Computed values

According to RPBE, tetragonal CsO$_2$ has a spin moment of O of 0.32 μB.